First-principles data

## MnRu4Si2V in No. 166
DFT-r2SCAN results
calculated electronic band gap: 0.0 eV

## O6Rb2RhTl2 in No. 12
DFT-HSE06 results
calculated electronic band gap: 0.5 eV

## AgLiO2 in No. 131
DFT-HSE06 results
calculated electronic band gap: 2.1 eV

## FeThCl6 in C2/c
r2SCAN+U+rVV10 results
calculated electronic band gap: 3.1 eV

## Br6LiNaTc in No. 163
DFT-HSE06 results
calculated electronic band gap: 2.6 eV

## Cs2O6S2 in No. 186
DFT-HSE06 results
calculated electronic band gap: 7.0 eV

## CaP in P-62m
GW (G0W0@r2SCAN) results
calculated electronic band gap: 1.4 eV

## I3RbV in No. 185
DFT-HSE06 results
calculated electronic band gap: 3.7 eV